Simulation summary

We ran r2SCAN+rVV10 on PtTe2 in Pnma, No. 62 and found that its density of states at the Fermi level is 0.37 per eV per atom.

We ran r2SCAN meta-GGA on Al3Hf2Ge3 in P-4m2, No. 115 and found that its density of states at the Fermi level is 0.40 per eV per atom.

We ran r2SCAN meta-GGA on MnMo2V3 in Cmmm, No. 65 and found that its density of states at the Fermi level is 0.49 per eV per atom.

When Bi2IrMg6 in P-62m, No. 189 is calculated with r2SCAN meta-GGA, the density of states at the Fermi level is 0.49 per eV per atom.

When Ag5Br6 in C2/m, No. 12 is calculated with r2SCAN+rVV10, the density of states at the Fermi level is 0.37 per eV per atom.

When PtLa2Ge2 in C2/m, No. 12 is calculated with r2SCAN meta-GGA, the density of states at the Fermi level is 0.38 per eV per atom.

We ran r2SCAN meta-GGA on BiAu2Ho5 in I4/mcm, No. 140 and found that its density of states at the Fermi level is 0.78 per eV per atom.

We ran r2SCAN meta-GGA on Fe2GdAsN in Cmcm, No. 63 and found that its density of states at the Fermi level is 0.29 per eV per atom.

When AlNi7Ca2P3 in I-4m2, No. 119 is calculated with r2SCAN meta-GGA, the density of states at the Fermi level is 0.48 per eV per atom.

We ran r2SCAN meta-GGA on Al4ZnCu3Sr2 in P-4m2, No. 115 and found that its density of states at the Fermi level is 0.46 per eV per atom.

When Fe4CoGe2 in R-3m is calculated with r2SCAN meta-GGA, the density of states at the Fermi level is 0.53 per eV per atom.

We ran r2SCAN meta-GGA on Ba2Pd6CuGe in C2/m and found that its density of states at the Fermi level is 0.33 per eV per atom.

We ran r2SCAN meta-GGA on Ag4Sc3Si4 in Immm, No. 71 and found that its density of states at the Fermi level is 0.40 per eV per atom.

We ran r2SCAN+rVV10 on Bi2ZnMg2 in Ibam, No. 72 and found that its density of states at the Fermi level is 0.16 per eV per atom.

When Ti2WZn in Fm-3m is calculated with r2SCAN meta-GGA, the density of states at the Fermi level is 0.94 per eV per atom.

When Al3Rh2FeZr2Hf in Amm2, No. 38 is calculated with r2SCAN meta-GGA, the density of states at the Fermi level is 0.50 per eV per atom.